DFT results

r2SCAN ΔSCF on r2SCAN+rVV10 geometries gives a C atom (bonded to 3 H and Si; one of 2 alike) of intact adsorbed SiMe2(NMe2)2 on bare monoclinic HfO2(001) (coverage 0.95 per nm²) (remark: its lab check passed, but had no case like this; the surface is metastable, as it has a lower form; a bond of the surface opens) a core-level C 1s binding energy (from the vacuum level of the adsorbate-free surface, calibrated to one measured line) of 289.99 eV.

r2SCAN ΔSCF on r2SCAN+rVV10 geometries gives a C atom (bonded to 2 H, O and C; one of 4 alike) of intact adsorbed Hf(OEt)4 on bare Ru(0001) (coverage 0.63 per nm²) (remark: its lab check passed, but had no case like this) a core-level C 1s binding energy (from the Fermi level, calibrated to one measured line) of 285.83 eV.

HSE06 ΔSCF on r2SCAN+rVV10 geometries predicts that a C atom (bonded to 2 H and 2 C) of intact adsorbed EtCOOH on bare anatase TiO2(101) (coverage 0.86 per nm²) has a core-level C 1s binding energy (from the vacuum level of the adsorbate-free surface, calibrated to one measured line) of 291.22 eV.

HSE06 ΔSCF on r2SCAN+rVV10 geometries predicts that a C atom (in C6H13O3V; bonded to 3 H and C; C-C 1.52 Å; one of 2 alike) of the adsorbed product of the step O-VO(OiPr)2* + H → O-VO(OiPr)(OCMe2)* + H2 (earlier: VO(OiPr)3 binds at O-H and loses OiPr as iPrOH) on SiO2(101) (α-cristobalite, single SiOH: 4.9 nm⁻²) (coverage 0.61 per nm²) (remark: its lab check passed, but had no case like this; the product may have lower forms) has a core-level C 1s binding energy (from the vacuum level of the adsorbate-free surface, calibrated to one measured line) of 289.78 eV.

PBEsol ΔSCF on r2SCAN+rVV10 geometries predicts that a C atom (in C12H33HfN4; bonded to 2 H, N and C; C-N 1.49 Å, C-C 1.52 Å; one of 2 alike) of reacted Hf(NEtMe)4 (turned into C12H33HfN4 (with H from the slab, on O)) on hydroxylated bixbyite In2O3(111), with 3.4 bridging OH per nm² (coverage 0.56 per nm²) (remark: its lab check passed, but had no case like this; other products may be lower) has a core-level C 1s binding energy (from the vacuum level of the adsorbate-free surface, calibrated to one measured line) of 290.36 eV.

RPBE ΔSCF on r2SCAN+rVV10 geometries gives a C atom (bonded to H, 2 C and Ru; one of 4 alike) of intact adsorbed Ru(EtCp)2 on bare Cu(100) surface (coverage 0.99 per nm²) (remark: its lab check passed, but had no case like this; partly dissociated, with a bond stretched by over 18%; a charge-transfer final state, so the main line may lie higher) a core-level C 1s binding energy (from the Fermi level, calibrated to one measured line) of 284.83 eV.

HSE06 ΔSCF on r2SCAN+rVV10 geometries predicts that a C atom (bonded to H and 2 O, and to O of the surface) of intact adsorbed HCOOH on bare bixbyite Y2O3(111) (coverage 0.52 per nm²) (remark: its lab check passed, but had no case like this; at best metastable, as a reacted form is lower) has a core-level C 1s binding energy (from the vacuum level of the adsorbate-free surface, calibrated to one measured line) of 293.61 eV.

HSE06 ΔSCF on r2SCAN+rVV10 geometries predicts that a C atom (bonded to 3 F and C; one of 2 alike) of intact adsorbed hexafluoroacetylacetone (enol) on fluorinated wurtzite ZnO(10-10) (F coverage 11.9 nm⁻²) (coverage 0.75 per nm²) (remark: its lab check passed, but had no case like this; the surface is metastable, as it has a lower form; at best metastable, as a reacted form is lower; a bond of the surface opens) has a core-level C 1s binding energy (from the vacuum level of the adsorbate-free surface, calibrated to one measured line) of 299.40 eV.